Computed values

ordered Al0.75In0.25N in Pm-3m, -1% uniaxial strain along [110] by LDA → lowest optical phonon at the zone centre (negative if imaginary) 180.7 cm⁻¹
TaNbRu5Co in Immm by MACE-MPA-0 (machine-learned potential) → shear modulus (Hill average) 102.5 GPa, Young's modulus (Hill average) 271.6 GPa, Poisson's ratio (Hill average) 0.326, longitudinal speed of sound in a polycrystal 5.754 km/s, transverse speed of sound in a polycrystal 2.926 km/s, elastic Debye temperature 400.0 K
TaMoC2 in P4/mmm by r2SCAN → volume 10.8 Å³/atom
YAgSn in P-62m by r2SCAN → volume 23.6 Å³/atom